Calculated properties

TaTi2O6 [P42/mnm], (001) surface, 4.5 Å film by GGA-PBEsol => E_vac − E_VBM 3.9 eV
Ti2Pt2GaSb [I-42d], (110) surface, 10.7 Å film by r²SCAN => E_vac − E_VBM 4.2 eV
trigonal LaHfSbO6 [No. 149], (11-20) surface plane, 10.8 Å thick by HSE => E_vac − E_VBM 7.9 eV
orthorhombic Rb2TeSe2 [No. 36], (110) surface plane, 19.0 Å thick by LDA => E_vac − E_VBM 3.8 eV
rhombohedral InSbSnS [No. 160], (11-20) surface plane, 4.8 Å thick by HLE16 => E_vac − E_VBM 6.0 eV
trigonal InAl3As3Sb [No. 156], (11-20) surface plane, 8.3 Å thick by N12-SX => E_vac − E_VBM 5.3 eV
tetragonal SiGe [No. 91], (001) surface plane, 9.7 Å slab, dangling bonds saturated with H by HSE => E_vac − E_VBM 5.3 eV
hexagonal SrHOI [No. 186], (11-20) surface plane, 6.3 Å thick by GGA-PBEsol => E_vac − E_VBM 5.8 eV
Cs2PdSb2 [Cmcm], (010) surface, 22.6 Å film by HISS => E_vac − E_VBM 2.7 eV
hexagonal YAuO2 [No. 194], (10-10) surface plane, 15.3 Å thick by LDA => E_vac − E_VBM 5.7 eV
cubic RbNa2Bi [No. 225], (110) surface plane, 14.1 Å thick by HISS => E_vac − E_VBM 3.2 eV
monoclinic SrIn2I4 [No. 12], (100) surface plane, 12.2 Å thick by HSE12 => E_vac − E_VBM 6.3 eV
Na5HCl4 [I4/mmm], (100) surface, 3.9 Å film by HSE => E_vac − E_VBM 6.1 eV
Ag2ZnSiO4 [I-4], (100) surface, 7.4 Å film by MS0 => E_vac − E_VBM 6.4 eV
orthorhombic GdVO3 [No. 62], (100) surface plane, 8.4 Å thick by r²SCAN (remark: not the ground state) => E_vac − E_VBM 3.3 eV
hexagonal La2AsSb [No. 194], (11-20) surface plane, 6.6 Å thick by WC => E_vac − E_VBM 3.2 eV